Simulation summary

According to ωB97M-V//ωB97X-D3(BJ), the gas-phase dissociative electron attachment e⁻ + InMe2(dmp) → InMe2 + dmp⁻ (dmp: 3-dimethylaminopropyl) (remark: not checked against measurements) has a thermochemical threshold energy at 0 K of 3.25 eV.

According to r²SCAN + spin-orbit coupling + Boltzmann transport with a constant relaxation time, Ti2Ag [I4/mmm] (r2SCAN structure) (remark: the same calculation in r2SCAN missed its lab check on Hall coefficients for a constant mean free path) has an ordinary weak-field Hall coefficient at 295 K (negative if electron-like) (field along a) of 2.39 ×10⁻¹⁰ m³/C, an ordinary weak-field Hall coefficient at 295 K (negative if electron-like) (field along c) of 2.40 ×10⁻¹⁰ m³/C and an ordinary weak-field Hall coefficient at 295 K (negative if electron-like) (averaged over directions) of 2.40 ×10⁻¹⁰ m³/C.

At the LDA level, yttrium-doped wurtzite AlN (8.33% of cation sites) (stress-free, one quasi-random Al44Y4N48 cell) (remark: the same calculation in r2SCAN+rVV10 missed its lab check) shows an electromechanical coupling kt² of 10.5 %.

According to PBE0-D3(BJ)//ωB97X-D3(BJ), the gas-phase ion-pair formation e⁻ + Ga(O2CH)3 → Ga(O2CH)2⁺ + O2CH⁻ + e⁻ (remark: not checked against measurements) has a thermochemical threshold energy at 0 K of 8.16 eV.

At the r²SCAN on r²SCAN+rVV10 geometries level, a C atom (in C4H12NSi; bonded to 3 H and Si; one of 2 alike) of the adsorbed product of the step N-H* + SiMe2(NMe2)2 → N-SiMe2(NMe2)* + HNMe2 on β-Si3N4 (0001) facet functionalized with NH2 at 6.0/nm² and NH at 6.0/nm² (coverage 0.67 per nm²) (remark: the product may have lower forms) shows a Bader charge of C (ground state) of -0.72 e, a Bader charge of C (with the core hole, counting its charge) of -1.43 e and an adsorbate's gain of Bader electrons with the core hole (which overstates the charge transfer) of 0.11.

According to TASK on r²SCAN+rVV10 geometries, the short-circuited Mo(110)/Pca2_1-Hf0.5Zr0.5O2(001)/Mo(110) heterostructure (8 cation planes thick, ordered alloy, bcc Mo strained to fit the film, abrupt single-domain model, polarization counted from cubic fluorite, with 1/2 N added for each outermost cation at its top interface, polarized toward the top interface) (remark: not checked against measurements) has a shift of the top interface's electron barrier from the stoichiometric interface's of 0.19 eV.

According to HSE06 on r²SCAN geometries, a Ga atom (neighbours O at 1.80, 1.81 and 1.88 Å; nearest metal In at 2.93 Å; 1.71 Å from the defect) with the most spin in its sphere at an O vacancy (charge +1; the missing O was bonded to 2 In and 1 Ga; nearest metals Ga at 1.7 Å, In at 1.9 Å, In at 2.4 Å, Zn at 3.2 Å and Zn at 3.3 Å) in amorphous InGaZnO4 (cooled at 3 K/ps) (remark: not checked against measurements; a learned potential made the glass; this method's Ga and In couplings were 30 to 70% too small in two measured radicals; the isotropic part lacks core polarization; this form is never the stable one in HSE06) has an isotropic ⁶⁹Ga hyperfine coupling of 1133 MHz, a principal ⁶⁹Ga hyperfine value (smallest in size) of 1062 MHz, a principal ⁶⁹Ga hyperfine value (middle in size) of 1066 MHz and a principal ⁶⁹Ga hyperfine value (largest in size) of 1270 MHz.

At the transition-state theory with Eckart tunneling on PBE0-D3(BJ)//ωB97X-D3(BJ) level, the gas-phase formation of SiH2ClNHN(CH3)2 and HCl from SiH2Cl2 and (CH3)2NNH2 by protonolysis (remark: the same calculation in ωB97M-V missed its lab check on rates) shows a log10 of the rate constant in cm³ molecule⁻¹ s⁻¹ (100 °C, high-pressure limit) of -18.7, a log10 of the rate constant in cm³ molecule⁻¹ s⁻¹ (200 °C, high-pressure limit) of -18.0, a log10 of the rate constant in cm³ molecule⁻¹ s⁻¹ (300 °C, high-pressure limit) of -17.4 and a log10 of the rate constant in cm³ molecule⁻¹ s⁻¹ (400 °C, high-pressure limit) of -17.1.

At the transition-state theory on rev-vdW-DF2//r²SCAN+rVV10 level, the etch step CHF3(g) → CHF2 (on 1 O) + F (on 2 In) (CHF3 breaking its C-F bond) on clean bixbyite-type In2O3(111) (1.78 nm² cell) (remark: not checked against measurements) shows a log10 of the rate of crossing the barrier in s⁻¹ (from the gas at 1 Torr, per free site, 25 °C) of -18.1, a log10 of the rate of crossing the barrier in s⁻¹ (from the gas at 1 Torr, per free site, 250 °C) of -9.0, a log10 of the rate of crossing the barrier in s⁻¹ (from the gas at 1 Torr, per free site, 600 °C) of -3.9, a log10 of the rate constant of crossing the barrier in s⁻¹ (from the adsorbed state, 25 °C) of -14.4, a log10 of the rate constant of crossing the barrier in s⁻¹ (from the adsorbed state, 250 °C) of -2.4 and a log10 of the rate constant of crossing the barrier in s⁻¹ (from the adsorbed state, 600 °C) of 4.1.

According to RPBE ΔSCF on r²SCAN+rVV10 geometries, a surface Co atom (bonded to 7 Si, and to Si of the adsorbate; 0.4 Å below the adsorbate-free surface's top heavy atom) beside reacted Si2Cl6 (split into Cl5Si2 (on Co) and Cl (on Co and Si)) on bare CoSi2(111), ending in a Si-Co-Si trilayer (coverage 0.91 per nm²) (remark: its lab check passed, but had no case like this; its calibration, in a metal, may not carry over; other products may be lower) has a core-level Co 2p3/2 binding energy (from the Fermi level, calibrated to one measured line) of 778.72 eV.

According to PBEsol in Quantum ESPRESSO on r²SCAN+rVV10 geometries, a short-circuited MoN(0001)/GaN(0001)/MoN(0001) capacitor with a wurtzite film and N-terminated electrodes (8 cation planes thick, NiAs-type MoN strained to fit the film, abrupt single-domain model) (remark: the same calculation in HSE06 missed its lab check; an electrode reconstructed; carriers spilled into the film in r2SCAN+rVV10, so barriers and fields reflect a pinned band edge, not the interface; in GaN, electron barriers came out too high and hole barriers too low) has an electron barrier (interface that the polarization points away from) of -0.82 eV, an electron barrier (interface that the polarization points toward) of 1.30 eV, a hole barrier (interface that the polarization points away from) of 2.70 eV and a hole barrier (interface that the polarization points toward) of 0.58 eV.

According to rev-vdW-DF2//r²SCAN+rVV10, Si2Cl6 on α-quartz SiO2(0001) with 9.7 geminal silanols per nm² (coverage 0.70 per nm², intact) (remark: the same calculation in r2SCAN+rVV10 missed its lab check) has an adsorption energy (negative if bound) of -0.43 eV.

According to HSE, BaRhIn2 [Cmcm] (r2SCAN structure, axes a < c < b) has a mean Fermi velocity of 6.97 ×10⁵ m/s.

At the LDA level, w-Zn0.67Mg0.33O with 2.08% S on the anion sublattice (stress-free, one quasi-random Zn32Mg16O47S cell) (remark: not checked against measurements) shows a longitudinal sound speed along c at open circuit of 6.84 km/s.

According to HSE06 on r²SCAN geometries, an O atom (bonded to 4 In; 3.19 Å from the defect) at interstitial H (charge +1; as a hydroxyl; nearest metals Zn at 2.4 Å, Zn at 2.6 Å, Zn at 2.6 Å, In at 2.7 Å and Zn at 2.8 Å) in amorphous In-Zn oxide (In:Zn = 1:2) (remark: such values missed their lab check; a learned potential made the glass) has a quadrupole coupling C_Q of ¹⁷O of -2.08 MHz.

At the optB88-vdW//r²SCAN+rVV10 level, the reaction [C2H3O2]* + Zr(NMe2)4 → NMe2* + [C2H3O2]Zr(NMe2)3* (Zr(NMe2)4 = tetrakis(dimethylamido)zirconium) at a full inhibitor layer of acetic acid (bound by AcOH → C2H3O2* + ½ H2; 5.6 per nm²), less one molecule per cell, on clean (100) surface of TiN (1.78 nm² cell) (remark: not checked against measurements) shows a reaction energy (from the separated reactants to the adsorbed products) of -0.68 eV.